Calculated properties

According to r2SCAN+rVV10, monoclinic La₄BiAsSe₂ (space group No. 10) has an absorption of a small sphere in water (400 to 700 nm) of 10 μm²/μm³ and an absorption of a small sphere in water (700 to 1350 nm) of 16 μm²/μm³.
According to DFT-r2SCAN, hexagonal Mo₉Se₁₁ (space group No. 176) has an absorption of a small sphere in water (400 to 700 nm) of 9.2 μm²/μm³ and an absorption of a small sphere in water (700 to 1350 nm) of 4.6 μm²/μm³.
According to DFT-r2SCAN, tetragonal AcAg₄Cd₂ (space group No. 139) has an absorption of a small sphere in water (400 to 700 nm) of 20 μm²/μm³ and an absorption of a small sphere in water (700 to 1350 nm) of 4.3 μm²/μm³.
According to DFT-r2SCAN, CeRhC2 (space group P43) has an absorption of a small sphere in water (400 to 700 nm) of 12 μm²/μm³ and an absorption of a small sphere in water (700 to 1350 nm) of 2.7 μm²/μm³.